r2SCAN on HSE06 geometries gives the Si_Ga–V_Ga complex in wurtzite gallium nitride (P6_3mc) (charge 0, spin 1, about C1 symmetry, nucleus: Ga with 4 N at 1.93 to 1.95 Å, 3.89 Å from the atom with the most spin, mean of 2 alike) (remark: the ground state is unsure) a CQ(⁶⁹Ga) of 11.3 MHz and a N↑ − N↓ in the atom's Voronoi cell of -0.006 electrons.